First-principles data

ωB97M-V//ωB97X-D3(BJ) run on gas-phase ion-pair process e⁻ + Al(NH2)3 → Al(NH2)2⁺ + NH2⁻ + e⁻ (remark: not checked against measurements) finished: thermochemical threshold at 0 K = 10.50 eV
rev-vdW-DF2 on r2SCAN+rVV10 geometries run on amorphous Si2N2O, reaction Si-O + H2 → Si-H + H-O of one molecule with one Si-O bond, at one 1.64 Å bond picked for a low transition state, with the attacked Si bonded to 1 O and 3 N, and the leaving O to 2 Si at an angle of 115° to the bond (remark: not checked against measurements; a learned potential made the glass) finished: insertion energy of the intact molecule from the gas phase to a site beside the bond in the empty glass = 0.03 eV
r2SCAN with semicore states run on amorphous In-Ga-Zn oxide (In:Ga:Zn = 3:2:1), O atom (bonded to 2 In and 2 Ga at 1.89 to 2.37 Å), defect-free, quenched sample 1 (remark: such values missed their lab check; a learned potential made the glass) finished: ¹⁷O quadrupole coupling C_Q (eQV_zz/h) = 3.11 MHz
HSE06 run on GeIrLu (Pnma), r2SCAN-relaxed structure, b < a < c finished: average Fermi velocity = 4.17 ×10⁵ m/s
RPBE-D3//r2SCAN+rVV10 run on MoO2Cl2 on a clean silicon (100) surface, p(2×2) reconstruction with asymmetric (buckled) dimers, not dissociated, surface concentration 0.85E14 cm-2 (remark: the same calculation in r2SCAN+rVV10 missed its lab check; at best metastable, as a reacted form is lower in r2SCAN+rVV10) finished: E_slab+ads − E_slab − E_ads,free = -2.05 eV
LAK on r2SCAN geometries run on amorphous In-Ga-Zn-O (In:Ga:Zn = 1:1:4), O atom (bonded to 1 Ga and 3 Zn at 1.85 to 2.10 Å) (the higher in coupling of 2 such), quenched sample no. 1, free of defects (remark: such values missed their lab check; a learned potential made the glass) finished: ¹⁷O quadrupole coupling C_Q (eQV_zz/h) = 2.24 MHz
PBEsol on HSE06 geometries run on wurtzite AlN (P63mc), P on Al's site, charge -3, spin 1/2, about C1 symmetry, nucleus: Al with 4 N at 1.85 to 1.90 Å, 5.64 Å from the atom with the most spin (remark: this charge is never the stable one; rough, as it's sensitive to the k-mesh; the isotropic part lacks core polarization) finished: isotropic ²⁷Al HFCC = 12.5 MHz, ²⁷Al dipolar hyperfine coupling b (A_∥ = a_iso + 2b) = 0.34 MHz
r²SCAN run on rutile TiO2 (P42/mnm), Nb on Ti's site finished: number of unpaired spins in charge state +1 = 0.0, number of unpaired spins in charge state 0 = 1
harmonic transition-state theory on RPBE//rev-vdW-DF2 run on the reaction CH3CH(CH3)O* → CH3CHCH3* + O* on Al-terminated γ-TiAl(110) finished: log10 k_fwd (s⁻¹) at 200 °C = 3.0, log10 k_fwd (s⁻¹) at 300 °C = 4.9, log10 k_fwd (s⁻¹) at 400 °C = 6.2, log10 of the reverse rate constant in s⁻¹ at 300 °C, per site at unit coverages = -2.3
ωB97M-V//ωB97X-D3(BJ) run on gas-phase dissociation AlMe2Cl⁺ → AlMe2 + Cl⁺ (remark: not checked against measurements) finished: 0 K dissociation energy = 8.85 eV
DD-RSH-CAM run on rhombohedral antimony tritelluride, Mo_i defect (remark: this charge state isn't settled) finished: d_NN(Mo–Te) at q = +2 = 2.84 Å, d_NN(Mo–Sb) at q = 0 = 2.74 Å
r²SCAN run on amorphous In-Ga-Zn-O (In:Ga:Zn = 1:3:6), O atom (bonded to 1 Ga and 2 Zn; 3.78 Å from the defect) at interstitial H (charge -1; as a hydroxyl; nearest metals Zn at 2.4 Å, Ga at 2.4 Å, Zn at 2.6 Å, Ga at 2.9 Å and Zn at 3.2 Å) (remark: such values missed their lab check; a learned potential made the glass; it may ionize in a larger cell; metals trap two of the electrons, and in HSE06 such forms are almost never as stable as charge +1) finished: ¹⁷O quadrupole coupling C_Q (eQV_zz/h) = 6.01 MHz, asymmetry parameter of the nuclear quadrupole interaction = 0.20
harmonic transition-state theory on r2SCAN+rVV10//rev-vdW-DF2 run on reaction CH2C(CH)O* + O* → CH2C(C)O* + OH* on the Rh(111) surface (remark: the same calculation in rev-vdW-DF2 missed its lab check on barriers; the slab's lower magnetic state isn't used) finished: log10 of the forward rate constant in site⁻¹ s⁻¹ at 200 °C and unit coverages = -0.4, log10 of the forward rate constant in site⁻¹ s⁻¹ at 300 °C and unit coverages = 2.0, log10 of the forward rate constant in site⁻¹ s⁻¹ at 400 °C and unit coverages = 3.7, log10 of the reverse rate constant in s⁻¹ at 300 °C, per site at unit coverages = 2.8
LC-ωPBE-D3(BJ)/SMD//B3LYP-D4 with no outer waters run on aqueous conversion of [FeCl3(H2O)2]⁻ (trigonal bipyramidal, quintet) to [FeCl3(H2O)]⁻ (tetrahedral, quintet), water gained or lost referenced to the liquid (remark: not checked against measurements) finished: standard-state Gibbs free energy change (25 °C) = -10.8 kJ/mol
HSE06 ΔSCF on r2SCAN+rVV10 geometries run on α-cristobalite SiO2(101) with 4.9 single silanols per nm², C atom (in C4H12NSi; bonded to 3 H and N; one of 2 alike) of the adsorbed product of the step O-H* + SiMe2(NMe2)2 → O-SiMe2(NMe2)* + HNMe2, coverage 0.61 per nm² (remark: not checked against measurements; the product may have lower forms) finished: C 1s binding energy shift relative to C bonded to 3 H and one N in gas-phase SiMe2(NMe2)2 = 0.27 eV
optB88-vdW//rev-vdW-DF2 run on process that consumes Ti(C6H6)2(g), 2 SiCl4(g) and 4 H2(g) to deposit TiSi2(s) and evolve 2 C6H6(g) and 8 HCl(g) (remark: this method missed its lab check, putting depositions too far uphill) finished: reaction energy from total electronic energies = 4.86 eV, reaction free energy at 200 °C with each gas at 1 bar = 2.64 eV, reaction free energy at 300 °C with each gas at 1 bar = 2.17 eV, reaction free energy at 400 °C with each gas at 1 bar = 1.71 eV